We ran r2SCAN on r2SCAN+rVV10 geometries on a Si atom (bonded to 3 O and C) of intact adsorbed (3-aminopropyl)triethoxysilane on Ru(0001)-(2×2) with 0.25 ML of O in hcp sites (coverage 0.57 × 10¹⁴ cm⁻²) and found that its Bader charge on Si in the ground state is 3.07 e, its Bader charge on Si in the core-hole state, including the charge of the hole is 2.86 e and its adsorbate's uptake of Bader electrons in response to core ionisation (overstates the charge transfer) is 0.34.

When a carbon–aluminum defect pair (CN–AlSi) in sinoite (disilicon dinitride oxide) (charge state 0) is calculated with r2SCAN, the Si Bader charge (one atom, 3.0 Å from the defect center) is 3.13 e, the O Bader charge (one atom, 3.1 Å from the defect center) is -1.61 e, the N Bader charge (one atom, 3.1 Å from the defect center) is -2.29 e, the O Bader charge (one atom, 3.3 Å from the defect center) is -1.61 e, the mean Bader charge per atom for 2 Si atoms lying 3.5 Å from the defect center is 3.13 e and the Si Bader charge (one atom, 3.6 Å from the defect center) is 3.12 e.

When a Si atom (in C6H16NSi; bonded to 2 H and N, and to O of the surface) of reacted SiH3(NiPr2) (split into C6H16NSi (on O) and H (on Zn)) on hydroxylated wurtzite ZnO(0001) (5.6 bridging OH/nm²) (coverage 0.92 × 10¹⁴ cm⁻²) is calculated with r2SCAN on r2SCAN+rVV10 geometries (remark: the slab has an unscreened polarization field; other products may be lower), the Bader charge on Si in the ground state is 2.89 e, the Bader charge on Si in the core-hole state, including the charge of the hole is 2.48 e and the adsorbate's uptake of Bader electrons in response to core ionisation (overstates the charge transfer) is 0.35.

When a hydrogen–oxygen defect pair (Hᵢ–O(C)) in 4H-silicon carbide (4H structure, charge state -1, at the carbon site coordinated by 4 silicon atoms at 1.89 Å) is calculated with r2SCAN, the Si Bader charge (one atom, 2.7 Å from the defect center) is 2.72 e, the C Bader charge (one atom, 2.9 Å from the defect center) is -2.71 e, the C Bader charge (one atom, 3.0 Å from the defect center) is -2.73 e, the Si Bader charge (one atom, 3.0 Å from the defect center) is 2.72 e, the C Bader charge (one atom, 3.1 Å from the defect center) is -2.76 e and the C Bader charge (one atom, 3.4 Å from the defect center) is -2.71 e.

When a Si atom (in SiH; bonded to H, and to N and 2 Ta of the surface) of reacted SiH3 (split into SiH (on N and Ta) and 2 × H (on Ta)) on clean c-TaN(100) with a distorted structure (coverage 0.65 × 10¹⁴ cm⁻²) is calculated with r2SCAN on r2SCAN+rVV10 geometries (remark: the thin slab distorts; the surface is metastable, as it has a lower form; other products may be lower), the Bader charge on Si in the ground state is 1.41 e, the Bader charge on Si in the core-hole state, including the charge of the hole is 0.73 e and the adsorbate's uptake of Bader electrons in response to core ionisation (overstates the charge transfer) is 1.34.

We ran r2SCAN on r2SCAN+rVV10 geometries on a Si atom (bonded to 3 Cl and Si) of intact adsorbed Si2Cl6 on clean monoclinic HfO₂(1̄11) surface (coverage 0.76 × 10¹⁴ cm⁻²) (remark: at best metastable, as a reacted form is lower) and found that its Bader charge on Si in the ground state is 1.98 e, its Bader charge on Si in the core-hole state, including the charge of the hole is 1.32 e and its adsorbate's uptake of Bader electrons in response to core ionisation (overstates the charge transfer) is 0.18.

When a Si atom (bonded to 2 H and 2 I, and to 4 W of the surface) of intact adsorbed SiH2I2 on bare W(110) (coverage 0.88 per nm²) is calculated with r2SCAN on r2SCAN+rVV10 geometries (remark: at best metastable, as a reacted form is lower), the Bader charge on Si in the ground state is 1.10 e, the Bader charge on Si in the core-hole state, including the charge of the hole is -0.04 e and the adsorbate's uptake of Bader electrons in response to core ionisation (overstates the charge transfer) is 1.25.

We ran r2SCAN on a vacancy–phosphorus defect pair (VO–PSi) in zircon-type ZrSiO₄ (charge state +1) and found that its Si Bader charge (one atom, 4.6 Å from the defect center) is 3.18 e and its O Bader charge (one atom, 4.8 Å from the defect center) is -1.46 e.

When a Si atom (bonded to 3 O and C) of intact adsorbed SiPh(OMe)3 on bare Cu(111) slab (coverage 0.67 × 10¹⁴ cm⁻²) is calculated with r2SCAN on r2SCAN+rVV10 geometries, the Bader charge on Si in the ground state is 3.10 e, the Bader charge on Si in the core-hole state, including the charge of the hole is 2.93 e and the adsorbate's uptake of Bader electrons in response to core ionisation (overstates the charge transfer) is 0.56.

When a surface Si atom (bonded to 3 O, and to N of the adsorbate; 0.5 Å below the adsorbate-free surface's top heavy atom) beside the adsorbed product of the step Hf(NEtMe)4 → Hf(NEtMe)3* + NEtMe* on bare α-quartz SiO2(0001), closed by siloxane bridges (coverage 0.70 per nm²) is calculated with r2SCAN on r2SCAN+rVV10 geometries (remark: the product may have lower forms; less sure, as electrons probably drifted into a level that the hole pulls down), the Bader charge on Si in the core-hole state, including the charge of the hole is 3.19 e.

We ran r2SCAN on r2SCAN+rVV10 geometries on a Si atom (in SiH3; bonded to 3 H, and to N of the surface) of the adsorbed product of the step SiH3(NSi2H6) → SiH3* + NSi2H6* on clean (100) surface of TiN (coverage 0.86 × 10¹⁴ cm⁻²) (remark: the program warned about the relaxation's electronic state; the product may have lower forms) and found that its Bader charge on Si in the ground state is 2.71 e, its Bader charge on Si in the core-hole state, including the charge of the hole is 1.88 e and its adsorbate's uptake of Bader electrons in response to core ionisation (overstates the charge transfer) is 0.81.

When a surface Si atom (bonded to 3 N, and to C of the adsorbate; 0.3 Å above the adsorbate-free surface's top heavy atom) beside reacted aniline (split into C6H6N (on Si) and H (on N)) on bare (101̄0) face of beta-Si₃N₄ (coverage 0.76 × 10¹⁴ cm⁻²) is calculated with r2SCAN on r2SCAN+rVV10 geometries (remark: other products may be lower), the Bader charge on Si in the ground state is 2.96 e and the Bader charge on Si in the core-hole state, including the charge of the hole is 2.69 e.

When a surface Si atom (bonded to 4 Ni and Si, and to Zr of the adsorbate; 0.2 Å above the adsorbate-free surface's top heavy atom) beside intact adsorbed Zr(NMe2)4 on bare NiSi(010), in the setting Pnma, whose b is the shortest axis (coverage 0.44 per nm²) is calculated with r2SCAN on r2SCAN+rVV10 geometries (remark: the thin slab distorts; the surface is metastable, as it has a lower form; partly dissociated, with a bond stretched by over 18%), the Bader charge on Si in the ground state is 0.00 e and the Bader charge on Si in the core-hole state, including the charge of the hole is -0.69 e.

When a surface Si atom (bonded to 3 Si, and to Cl of the adsorbate; 0.4 Å below the adsorbate-free surface's top heavy atom) beside reacted MoO2Cl2 (split into ClMoO2 (on Si) and Cl (on Si)) on bare Si(100) in the p(2×2) buckled-dimer reconstruction (coverage 0.85 × 10¹⁴ cm⁻²) is calculated with r2SCAN on r2SCAN+rVV10 geometries (remark: other products may be lower), the Bader charge on Si in the ground state is 0.55 e and the Bader charge on Si in the core-hole state, including the charge of the hole is -0.59 e.